Simulation summary

Al₃Ni₂ in P-3m1, Mo on the Ni site, rich limits from the elemental reference phases or the onset of spontaneous vacancy formation, neglecting secondary compound phases | optB86b-vdW on r²SCAN geometries (remark: not checked against measurements) | solution energy of Mo under Ni-rich conditions, relative to bulk Mo 3.13 eV | solution energy of Mo under Al-rich conditions, relative to bulk Mo 1.58 eV
gas-phase dissociative electron attachment e⁻ + AsMe2(OiPr) → AsMe2 + OiPr⁻ | PBE0-D3(BJ)//ωB97X-D3(BJ) (remark: not checked against measurements) | thermodynamic threshold energy at 0 K 1.34 eV
an extra Ge atom in amorphous silicon oxycarbide with 9% C and no H, charge 0, mean over cells' lowest sites | DD-PBE0 on r²SCAN geometries (remark: not checked against measurements; the glass is a bond-switching model) | dissolution energy with respect to a free Ge atom -2.13 eV
Mg3CdTe4 in P-43m, Ta on Mg's site, an ordered alloy | HSE06 | d_min(Ta–Te), q = +3 2.63 Å | tantalum displacement from the lattice site in the +3 charge state 0.02 Å | d_min(Ta–Te), q = +2 2.68 Å | tantalum displacement from the lattice site in the +2 charge state 0.01 Å | d_min(Ta–Te), q = +1 2.74 Å | tantalum displacement from the lattice site in the +1 charge state 0.01 Å